Relaxed structures from a DFT study of interstitial C near the interface of SiO2 on 4H-SiC(1-100)

They can include metastable forms and reference structures, such as a clean host or a free molecule. Learned potentials proposed many of the starting structures, and made any amorphous part.

A periodic cell (C81H4O69Si112, charge -1, net moment 1 μB), relaxed in r2SCAN:
266
Lattice="12.3112 0 0 0 10.0772 0 -0.1149 0.7693 25.09" pbc="T T T"
Si 4.486 5.306 0.125
C 4.564 7.221 0.106
Si 7.601 5.188 0.166
C 7.735 7.096 0.175
C 1.46 7.202 0.211
H 3.004 10.059 0.161
Si 10.722 5.165 0.348
Si 1.44 5.309 0.3
C 10.719 7.057 0.361
C 6.021 4.6 0.976
Si 6.123 7.804 1.002
Si 6.067 2.719 1.105
Si 2.999 2.804 1.114
C 9.129 4.569 1.12
Si 3.025 7.786 1.107
C 6.141 9.687 1.126
Si 9.165 2.725 1.217
Si 12.267 2.668 1.163
C 12.269 4.554 1.174
C 3.001 4.7 1.155
Si 9.189 7.78 1.187
Si 12.257 7.778 1.177
C 3.017 9.654 1.183
C 9.171 9.677 1.162
C 12.211 9.657 1.186
Si 1.475 0.213 2.041
Si 4.57 0.227 2.006
C 1.505 2.106 2.028
C 4.528 2.127 1.985
C 7.606 2.121 2.036
Si 7.642 0.235 2.058
Si 10.698 0.204 2.099
C 10.717 2.099 2.074
Si 6.038 5.244 2.776
C 6.094 7.147 2.773
Si 9.139 5.244 2.925
Si 3.006 5.273 2.925
C 9.173 7.141 2.942
C 12.264 7.116 2.927
C 3.021 7.16 2.891
Si 12.249 5.215 2.955
C 7.539 4.608 3.669
Si 7.592 7.824 3.729
Si 1.491 2.722 3.821
Si 4.548 2.737 3.785
Si 7.622 2.729 3.813
Si 10.716 2.715 3.85
C 1.487 4.612 3.835
C 4.544 4.629 3.773
C 10.693 4.598 3.835
Si 10.732 7.745 3.845
Si 1.489 7.76 3.819
Si 4.572 7.773 3.757
C 1.482 9.649 3.817
C 4.575 9.663 3.787
C 7.644 9.692 3.798
C 10.718 9.634 3.851
Si 3.032 0.2 4.696
Si 6.106 0.216 4.694
Si 12.261 0.189 4.73
C 3.029 2.098 4.696
C 6.087 2.106 4.674
C 9.174 2.097 4.725
C 12.266 2.089 4.719
Si 9.18 0.168 4.756
Si 7.332 5.402 5.332
C 7.444 7.279 5.436
C 4.541 7.144 5.55
Si 1.522 5.233 5.621
Si 4.532 5.246 5.569
Si 10.823 5.232 5.623
C 1.51 7.127 5.602
C 10.817 7.12 5.591
C 8.838 5.452 6.173
Si 6.129 2.72 6.445
C 6.053 4.603 6.428
Si 9.127 7.39 6.436
Si 6.057 7.821 6.441
Si 9.263 2.622 6.543
Si -0.024 2.694 6.507
Si 3.043 2.716 6.476
C 0.039 4.583 6.521
C 3.047 4.601 6.495
Si -0.021 7.75 6.506
Si 3.039 7.756 6.474
C -0.019 9.624 6.503
C 3.041 9.646 6.479
C 9.198 9.56 6.498
C 6.099 9.686 6.478
C 9.576 4.406 6.779
C 4.591 2.1 7.33
C 10.797 2.011 7.439
C 1.514 2.076 7.375
C 7.663 2.073 7.354
Si 7.687 10.236 7.354
Si 10.737 10.197 7.396
Si 1.506 10.265 7.383
Si 4.581 10.29 7.358
Si 6.168 5.242 8.197
C 6.167 7.134 8.212
Si -0.009 5.214 8.313
Si 3.082 5.225 8.283
C -0.013 7.111 8.301
C 3.079 7.12 8.266
C 9.259 7.083 8.338
Si 9.337 5.197 8.418
Si 1.514 2.693 9.144
Si 4.618 2.713 9.082
Si 7.686 2.701 9.118
C 7.692 4.587 9.099
Si 4.647 7.733 9.13
Si 7.711 7.736 9.143
C 4.611 9.618 9.122
C 7.698 9.623 9.145
Si 10.794 2.686 9.218
C 1.534 4.582 9.176
C 4.65 4.602 9.16
Si 1.535 7.736 9.161
Si 10.758 7.737 9.212
C 1.522 9.623 9.165
C 10.779 9.616 9.199
C 10.829 4.576 9.348
C 3.082 2.046 9.927
C 6.131 2.065 9.963
C 9.217 2.068 10.036
Si 3.082 10.224 10.014
Si 6.151 10.257 9.99
Si 9.234 10.259 10.047
C 0.026 2.08 10.143
Si -0.001 10.258 10.095
Si 1.522 5.228 10.941
Si 7.678 5.228 10.851
C 1.549 7.119 10.946
C 4.691 7.111 10.924
C 7.702 7.126 10.945
Si 4.682 5.217 10.975
C 10.753 7.136 11.041
Si 10.782 5.245 11.1
Si 3.067 2.694 11.622
Si 6.095 2.668 11.712
Si 9.235 2.68 11.805
C 3.075 4.582 11.763
C 9.153 4.559 11.807
Si 3.142 7.69 11.779
Si 0.008 7.757 11.837
Si 6.198 7.794 11.829
C 3.099 9.561 11.804
C 6.16 9.668 11.765
C 9.241 9.683 11.847
C 6.235 4.541 11.864
Si 9.201 7.804 11.885
C 0.008 9.619 11.899
Si 0.022 2.746 11.955
C 0.017 4.641 11.995
C 4.547 2.079 12.6
C 7.627 2.108 12.641
C 1.647 2.042 12.668
C 10.761 2.078 12.732
Si 1.594 10.217 12.693
Si 4.618 10.267 12.656
Si 7.67 10.319 12.676
Si 10.782 10.282 12.792
O 8.712 4.929 13.178
O 3.327 6.92 13.239
O 0.008 7.109 13.349
Si 7.167 4.435 13.53
Si 3.04 5.328 13.468
O 6.393 7.487 13.467
O 8.988 7.552 13.523
Si 0.153 5.51 13.654
H 10.682 2.464 13.758
O 7.318 2.822 13.898
O 2.161 2.511 13.971
Si 3.806 2.761 14.133
H 4.65 9.812 14.063
O 1.732 9.72 14.232
O 7.624 9.713 14.196
O 4.054 4.388 14.341
O 1.629 5.249 14.252
Si 7.666 8.082 14.336
O 10.831 9.814 14.37
O 11.42 5.114 14.823
O 6.662 5.11 14.878
O 4.236 2.065 15.505
O 2.8 7.746 15.74
Si 1.764 9.001 15.669
O 7.655 7.804 15.934
Si 11.191 9.407 15.896
O 0.243 8.521 15.983
Si 11.341 4.696 16.377
Si 6.113 5.16 16.39
O 11.021 3.109 16.453
O 5.079 6.411 16.459
O 9.96 8.674 16.615
O 11.511 0.621 16.799
Si 3.99 7.528 16.83
O 2.284 10.101 16.757
Si 4.206 2.834 16.927
O 5.488 3.79 16.987
O 2.954 3.847 17.087
O 10.126 5.466 17.095
O 4.628 9.026 17.108
O 0.451 4.936 17.157
Si 8.504 8.352 17.238
O 7.418 5.277 17.289
Si 11.69 2.041 17.467
O 0.929 2.424 17.724
Si 3.588 10.15 17.73
Si 1.536 3.925 17.837
O 7.765 9.643 17.948
O 4.174 1.572 17.953
Si 8.802 5.544 18.023
O 3.24 7.1 18.209
O 8.676 7.153 18.356
O 11.009 2.155 18.921
O 8.906 4.37 19.157
O 3.176 9.591 19.197
O 1.818 4.336 19.371
Si 8.007 10.213 19.483
Si 3.325 8.009 19.552
O 9.584 9.808 19.599
O 7.875 1.797 19.764
O 4.815 7.767 20.12
Si 8.551 3.252 20.313
O 11.686 8.165 20.308
Si 11.264 2.162 20.522
O 2.078 7.595 20.465
O 7.001 9.326 20.454
Si 10.667 9.38 20.718
Si 1.186 4.348 20.858
O 0.178 3.092 20.994
O 0.364 5.744 21.035
O 11.538 10.72 21.021
O 9.886 2.777 21.103
Si 0.594 7.351 21.051
Si 6.098 8.076 21.051
O 6.927 6.688 21.221
O 7.77 4.189 21.42
O 2.404 4.147 21.933
O 9.671 8.984 21.917
Si 7.798 5.661 22.144
O 9.238 6.44 22.318
O 0.586 7.921 22.548
O 5.457 8.358 22.5
Si 9.367 7.905 23.05
O 2.897 8.999 23.072
Si 2.694 4.522 23.48
Si 1.372 8.815 23.626
Si 4.434 8.956 23.579
O 4.035 5.45 23.706
O 7.31 5.483 23.688
O 0.736 10.328 23.669
O 4.942 10.519 23.696
O 7.625 0.927 23.839
O 10.471 0.893 23.871
O 1.402 5.428 23.889
O 7.983 8.253 23.868
H 10.675 5.521 24.026
O 10.637 8.146 24.031
Si 6.143 1.143 24.527
Si 11.955 1.058 24.563
Si 9.049 1.231 24.59
O 2.827 3.278 24.553
O 5.926 2.752 24.712
O 12.191 2.677 24.765
O 9.066 2.853 24.801

A periodic cell (C81H4O69Si112, charge -2), relaxed in r2SCAN:
266
Lattice="12.3112 0 0 0 10.0772 0 -0.1149 0.7693 25.09" pbc="T T T"
C 7.771 7.079 0.136
C 4.594 7.2 0.109
Si 7.635 5.17 0.17
Si 4.531 5.284 0.159
C 1.498 7.191 0.22
H 3.03 10.038 0.169
Si 10.748 5.145 0.33
Si 1.477 5.298 0.31
C 10.771 7.041 0.263
C 6.074 4.585 1.018
Si 6.157 7.777 0.998
Si 6.098 2.703 1.118
Si 3.027 2.787 1.125
C 9.157 4.547 1.106
Si 3.062 7.768 1.126
Si 9.261 7.773 1.072
C 6.162 9.661 1.123
C 9.198 9.669 1.136
Si 9.186 2.711 1.207
Si 12.29 2.657 1.162
C 12.299 4.545 1.167
C 3.035 4.683 1.171
Si 12.28 7.759 1.171
C 3.043 9.636 1.192
C 12.234 9.641 1.185
Si 1.498 0.197 2.046
Si 4.597 0.207 2.016
C 1.527 2.092 2.029
C 4.555 2.109 1.994
C 7.633 2.09 2.028
Si 7.663 0.209 2.052
Si 10.717 0.186 2.095
C 10.739 2.086 2.066
C 6.142 7.124 2.771
C 9.299 7.121 2.755
Si 6.126 5.217 2.865
Si 9.163 5.24 2.92
Si 3.049 5.257 2.947
C 3.067 7.143 2.91
C 12.296 7.109 2.931
Si 12.275 5.212 2.953
Si 7.74 7.772 3.577
Si 1.51 2.713 3.824
Si 4.579 2.718 3.801
Si 7.644 2.705 3.809
Si 10.727 2.713 3.839
C 1.511 4.602 3.839
C 4.586 4.611 3.794
C 7.626 4.562 3.771
C 10.721 4.603 3.814
Si 1.52 7.746 3.824
Si 4.631 7.754 3.78
C 1.5 9.638 3.823
C 4.593 9.641 3.794
C 7.658 9.648 3.792
C 10.732 9.615 3.848
Si 10.725 7.718 3.851
Si 3.05 0.186 4.703
Si 6.122 0.173 4.702
Si 9.191 0.155 4.729
Si 12.27 0.18 4.727
C 3.045 2.086 4.702
C 6.11 2.067 4.684
C 9.191 2.069 4.71
C 12.276 2.084 4.712
C 8.224 6.987 5.034
Si 1.51 5.23 5.624
Si 4.611 5.228 5.588
Si 10.732 5.244 5.606
Si 7.728 5.29 5.609
C 1.538 7.123 5.611
C 4.597 7.132 5.578
C 10.837 7.114 5.646
C 7.523 6.997 6.364
Si 3.042 2.717 6.481
Si 6.118 2.706 6.455
Si 9.209 2.704 6.492
Si 12.272 2.708 6.493
C 3.056 4.604 6.5
C 6.114 4.567 6.451
C 9.24 4.568 6.505
C 12.279 4.593 6.506
Si 0.006 7.739 6.52
Si 3.064 7.744 6.485
Si 9.206 7.705 6.499
C -0.024 9.631 6.508
C 3.041 9.636 6.489
C 9.203 9.614 6.499
C 6.095 9.659 6.497
Si 6.013 7.785 6.653
C 4.576 2.085 7.345
C 1.497 2.084 7.371
C 7.659 2.07 7.354
C 10.751 2.072 7.405
Si 7.668 10.242 7.368
Si 10.739 10.247 7.395
Si 1.503 10.267 7.384
Si 4.571 10.281 7.372
Si 6.13 5.252 8.213
Si 3.062 5.227 8.291
Si 12.265 5.227 8.29
Si 9.216 5.253 8.262
C -0.014 7.12 8.319
C 3.059 7.124 8.294
C 6.056 7.129 8.41
C 9.296 7.123 8.368
Si 1.487 2.704 9.138
Si 4.591 2.716 9.09
Si 7.663 2.717 9.11
C 7.657 4.606 9.099
Si 7.691 7.736 9.146
Si 10.752 2.715 9.188
C 1.496 4.591 9.168
C 4.611 4.597 9.185
C 10.738 4.6 9.23
Si 1.518 7.745 9.173
Si 4.577 7.742 9.236
Si 10.767 7.747 9.238
C 1.502 9.634 9.175
C 4.579 9.628 9.154
C 7.68 9.628 9.154
C 10.767 9.639 9.197
C 3.049 2.055 9.935
C 6.111 2.072 9.967
C 9.194 2.079 10.027
Si 3.053 10.239 10.029
Si 6.131 10.262 9.999
Si 9.215 10.27 10.046
C -0.011 2.101 10.128
Si -0.022 10.276 10.095
Si 7.653 5.243 10.84
Si 1.488 5.24 10.931
Si 4.646 5.224 10.994
Si 10.726 5.26 11.026
C 1.524 7.131 10.963
C 4.636 7.117 11.015
C 7.687 7.136 10.969
C 10.739 7.152 11.06
Si 3.035 2.705 11.624
Si 6.073 2.679 11.711
Si 9.209 2.689 11.79
C 3.034 4.589 11.774
C 9.125 4.564 11.781
Si 3.094 7.697 11.835
Si 6.176 7.799 11.85
C 3.068 9.573 11.827
C 6.14 9.676 11.779
Si -0.014 2.76 11.937
C 6.212 4.551 11.869
Si -0.016 7.765 11.851
Si 9.182 7.811 11.895
C -0.016 9.631 11.906
C 9.222 9.693 11.853
C -0.04 4.653 11.951
C 4.521 2.092 12.602
C 7.606 2.118 12.639
C 1.613 2.055 12.668
C 10.733 2.092 12.726
Si 1.564 10.235 12.701
Si 4.595 10.278 12.663
Si 7.651 10.33 12.68
Si 10.759 10.296 12.794
O 8.705 4.944 13.16
O 3.231 6.923 13.298
O -0.013 7.112 13.365
Si 7.161 4.448 13.518
Si 2.978 5.322 13.479
O 6.379 7.502 13.492
O 8.982 7.571 13.543
Si 0.092 5.504 13.628
H 10.655 2.484 13.749
O 7.316 2.837 13.898
O 2.132 2.51 13.977
Si 3.775 2.77 14.13
H 4.631 9.83 14.073
O 1.557 5.199 14.239
O 1.704 9.742 14.246
O 7.613 9.73 14.208
Si 7.656 8.099 14.346
O 4.008 4.397 14.353
O 10.819 9.839 14.381
O 11.37 5.106 14.812
O 6.665 5.116 14.877
O 4.211 2.074 15.503
Si 1.748 9.016 15.676
O 2.781 7.759 15.757
O 7.641 7.812 15.945
Si 11.177 9.416 15.9
O 0.229 8.532 15.995
Si 11.32 4.693 16.367
Si 6.106 5.171 16.381
O 5.076 6.426 16.441
O 11.005 3.105 16.454
O 9.952 8.668 16.614
O 11.488 0.619 16.825
Si 3.991 7.542 16.821
O 2.272 10.111 16.77
Si 4.191 2.849 16.92
O 5.474 3.803 16.977
O 2.943 3.865 17.088
O 10.108 5.462 17.093
O 4.624 9.044 17.092
O 0.431 4.936 17.15
Si 8.499 8.35 17.242
O 7.399 5.284 17.301
Si 11.683 2.046 17.471
O 0.926 2.426 17.706
Si 3.586 10.163 17.727
Si 1.522 3.931 17.833
O 4.164 1.588 17.95
Si 8.789 5.542 18.026
O 7.766 9.641 17.955
O 3.267 7.106 18.209
O 8.673 7.152 18.361
O 11.025 2.183 18.933
O 8.901 4.364 19.156
O 3.194 9.597 19.198
O 1.807 4.328 19.371
Si 8.032 10.205 19.487
Si 3.357 8.014 19.55
O 9.617 9.814 19.569
O 7.893 1.786 19.767
O 4.85 7.782 20.108
Si 8.557 3.245 20.316
O 11.733 8.174 20.295
Si 11.278 2.172 20.535
O 2.116 7.584 20.46
O 7.039 9.316 20.466
Si 10.695 9.377 20.695
Si 1.206 4.348 20.873
O 11.552 0.646 21.014
O 0.192 3.096 21.019
O 0.388 5.748 21.038
O 9.896 2.783 21.109
Si 0.632 7.353 21.051
Si 6.127 8.067 21.058
O 6.938 6.668 21.212
O 7.76 4.168 21.416
O 2.435 4.15 21.936
O 9.679 8.952 21.862
Si 7.805 5.64 22.143
O 9.26 6.398 22.275
O 0.642 7.921 22.54
O 5.48 8.339 22.502
Si 9.41 7.865 23
O 2.931 8.995 23.075
Si 2.736 4.514 23.493
Si 1.41 8.806 23.639
Si 4.464 8.939 23.592
O 4.088 5.422 23.731
O 7.326 5.468 23.684
O 0.763 10.316 23.671
O 4.974 10.502 23.691
O 7.647 0.917 23.831
O 8.028 8.222 23.816
O 10.497 0.872 23.861
O 1.449 5.43 23.89
O 10.723 8.085 23.925
H 10.706 5.465 24.017
Si 6.168 1.129 24.533
Si 11.979 1.043 24.566
Si 9.074 1.228 24.58
O 2.849 3.264 24.558
O 5.944 2.737 24.718
O -0.096 2.662 24.762
O 9.095 2.848 24.782

A periodic cell (C81H4O69Si112, charge -2), relaxed in r2SCAN:
266
Lattice="12.3112 0 0 0 10.0772 0 -0.1149 0.7693 25.09" pbc="T T T"
C 4.56 7.192 0.104
Si 7.606 5.164 0.189
Si 4.512 5.28 0.164
C 7.733 7.068 0.19
C 1.457 7.181 0.23
H 2.998 10.034 0.165
Si 1.457 5.29 0.318
Si 10.731 5.14 0.362
C 10.715 7.029 0.391
C 6.052 4.574 1.029
Si 6.118 7.771 1.019
Si 6.074 2.692 1.113
Si 3.008 2.781 1.13
C 9.138 4.533 1.118
Si 3.032 7.761 1.123
C 6.125 9.651 1.116
Si 12.271 2.645 1.171
Si 9.163 2.689 1.213
C 12.283 4.532 1.18
C 3.017 4.676 1.176
Si 9.177 7.742 1.228
Si 12.253 7.755 1.203
C 3.013 9.631 1.186
C 9.168 9.637 1.173
C 12.207 9.634 1.2
Si 1.476 0.192 2.05
Si 4.57 0.199 2.014
C 1.508 2.086 2.036
C 4.533 2.103 1.994
C 7.608 2.056 2.005
Si 7.621 0.182 2.056
Si 10.69 0.174 2.112
C 10.719 2.075 2.077
C 6.107 7.134 2.765
Si 6.113 5.235 2.874
Si 9.15 5.192 2.933
Si 3.04 5.257 2.949
C 3.027 7.14 2.902
Si 12.267 5.203 2.962
C 9.176 7.088 2.977
C 12.264 7.1 2.955
C 7.633 4.46 3.726
Si 7.633 2.628 3.78
Si 1.5 2.709 3.827
Si 4.565 2.719 3.798
Si 10.717 2.697 3.848
C 1.503 4.599 3.843
C 4.582 4.61 3.801
C 10.716 4.588 3.827
Si 1.499 7.747 3.827
Si 4.596 7.744 3.769
C 1.48 9.637 3.825
C 4.565 9.638 3.786
C 7.617 9.662 3.793
Si 7.633 7.735 3.881
Si 10.71 7.722 3.871
C 10.716 9.608 3.866
Si 3.038 0.183 4.698
Si 6.094 0.185 4.694
Si 12.261 0.183 4.736
C 3.033 2.085 4.702
C 6.088 2.066 4.679
C 9.184 2.053 4.713
C 12.268 2.085 4.722
Si 9.168 10.213 4.755
C 7.201 6.626 5.273
Si 7.607 4.975 5.538
Si 1.511 5.241 5.62
Si 10.729 5.236 5.612
Si 4.615 5.256 5.585
C 1.516 7.129 5.61
C 10.816 7.115 5.644
C 4.552 7.159 5.572
C 7.945 7.822 5.76
Si 6.212 7.764 6.406
Si 6.09 2.636 6.471
Si -0.024 2.731 6.495
Si 3.042 2.719 6.476
Si 9.214 2.679 6.498
C 6.075 4.47 6.493
C 3.056 4.607 6.492
C 9.21 4.569 6.49
C 12.278 4.61 6.506
Si 0.008 7.749 6.514
Si 3.056 7.756 6.469
C -0.01 9.643 6.518
C 3.032 9.639 6.483
C 6.077 9.686 6.478
Si 9.414 7.886 6.621
C 9.321 9.763 6.578
Si 7.68 10.233 7.348
Si 4.567 10.268 7.35
Si 10.81 0.26 7.435
C 1.501 2.091 7.371
C 4.551 2.064 7.351
C 7.66 2.061 7.359
C 10.786 2.134 7.428
Si 1.521 10.273 7.379
Si 6.144 5.21 8.203
C 6.185 7.101 8.204
Si -0.029 5.235 8.289
Si 3.073 5.231 8.273
Si 9.23 5.238 8.256
C 0.001 7.127 8.313
C 3.083 7.124 8.27
C 9.297 7.123 8.341
Si 1.505 2.705 9.135
Si 4.6 2.709 9.079
Si 7.677 2.706 9.107
C 7.677 4.597 9.099
Si 4.666 7.724 9.106
Si 7.708 7.742 9.116
C 4.612 9.61 9.124
C 7.699 9.625 9.143
Si 10.774 2.736 9.201
C 1.511 4.594 9.162
C 4.625 4.596 9.171
C 10.75 4.618 9.232
Si 1.549 7.75 9.161
Si 10.785 7.757 9.231
C 1.524 9.637 9.172
C 10.797 9.652 9.209
C 3.067 2.047 9.93
C 6.123 2.07 9.959
C 9.212 2.083 10.026
Si 3.086 10.226 10.011
Si 6.149 10.258 9.979
Si 9.235 10.275 10.039
C 0.008 2.108 10.132
Si 0.006 10.281 10.104
Si 7.672 5.24 10.836
Si 1.51 5.241 10.922
C 4.694 7.114 10.919
C 7.71 7.135 10.936
Si 4.672 5.222 10.968
Si 10.743 5.269 11.03
C 1.55 7.132 10.951
C 10.757 7.16 11.044
Si 3.057 2.701 11.617
Si 6.089 2.676 11.703
Si 9.227 2.69 11.791
C 3.06 4.588 11.755
C 9.143 4.568 11.783
Si 3.147 7.697 11.774
Si 0.011 7.771 11.84
Si 6.202 7.8 11.816
C 3.099 9.569 11.809
C 6.161 9.676 11.762
C 9.242 9.697 11.845
Si 0.008 2.761 11.939
C 6.229 4.55 11.858
C -0.018 4.657 11.947
Si 9.2 7.818 11.878
C 0.01 9.633 11.908
C 4.54 2.09 12.598
C 7.622 2.119 12.635
C 1.636 2.055 12.665
C 10.753 2.093 12.726
Si 1.596 10.229 12.695
Si 4.62 10.275 12.652
Si 7.668 10.33 12.669
Si 10.78 10.296 12.79
O 8.715 4.944 13.161
O 3.321 6.923 13.239
O -0.008 7.117 13.352
Si 7.168 4.448 13.512
Si 3.022 5.333 13.453
O 6.4 7.495 13.46
O 8.995 7.567 13.522
Si 0.122 5.513 13.622
H 10.674 2.482 13.75
O 7.324 2.837 13.892
O 2.15 2.518 13.972
Si 3.795 2.771 14.125
H 4.657 9.827 14.061
O 1.6 5.241 14.215
O 1.738 9.737 14.239
O 7.624 9.725 14.194
O 4.032 4.399 14.341
Si 7.669 8.094 14.328
O 10.831 9.833 14.375
O 11.412 5.102 14.812
O 6.661 5.118 14.866
O 4.225 2.073 15.499
O 2.804 7.748 15.739
Si 1.769 9.006 15.667
O 7.658 7.812 15.929
Si 11.195 9.411 15.893
O 0.246 8.524 15.978
Si 11.347 4.689 16.368
Si 6.118 5.161 16.378
O 11.03 3.101 16.455
O 5.084 6.412 16.464
O 9.967 8.672 16.614
O 11.519 0.616 16.811
Si 3.993 7.529 16.829
O 2.287 10.097 16.767
Si 4.208 2.837 16.921
O 5.493 3.79 16.975
O 2.961 3.854 17.096
O 10.133 5.457 17.093
O 4.633 9.027 17.105
O 0.457 4.932 17.151
Si 8.51 8.35 17.235
O 7.427 5.27 17.275
Si 11.7 2.037 17.473
O 0.939 2.423 17.724
Si 3.595 10.149 17.732
Si 1.541 3.926 17.843
O 4.181 1.573 17.947
Si 8.806 5.534 18.017
O 7.777 9.637 17.956
O 3.24 7.105 18.207
O 8.681 7.144 18.347
O 11.025 2.151 18.929
O 8.904 4.36 19.151
O 3.193 9.591 19.203
O 1.821 4.332 19.378
Si 8.017 10.2 19.496
Si 3.336 8.005 19.556
O 9.591 9.795 19.615
O 7.886 1.786 19.772
O 4.83 7.755 20.107
Si 8.557 3.248 20.319
O 11.701 8.161 20.312
Si 11.276 2.157 20.532
O 2.088 7.593 20.469
O 7.008 9.313 20.46
Si 10.677 9.367 20.737
Si 1.202 4.342 20.875
O 0.193 3.084 21.002
O 0.378 5.737 21.04
O 11.543 10.714 21.028
O 9.899 2.78 21.102
Si 0.605 7.345 21.064
Si 6.103 8.06 21.06
O 6.934 6.673 21.225
O 7.775 4.182 21.422
O 2.422 4.143 21.944
O 9.687 8.959 21.932
Si 7.8 5.65 22.163
O 9.244 6.425 22.326
O 5.444 8.335 22.496
O 0.585 7.908 22.558
Si 9.374 7.886 23.074
O 2.89 8.978 23.076
Si 2.72 4.506 23.502
Si 1.372 8.794 23.65
Si 4.429 8.931 23.592
O 4.073 5.41 23.737
O 7.309 5.465 23.699
O 0.732 10.306 23.681
O 4.941 10.494 23.684
O 7.621 0.901 23.845
O 10.47 0.859 23.879
O 1.432 5.425 23.897
O 7.987 8.227 23.878
H 10.693 5.509 24.035
O 10.637 8.126 24.058
Si 6.134 1.118 24.534
Si 11.95 1.031 24.579
Si 9.045 1.192 24.605
O 2.824 3.255 24.564
O 5.913 2.729 24.711
O 12.191 2.651 24.772
O 9.082 2.817 24.796
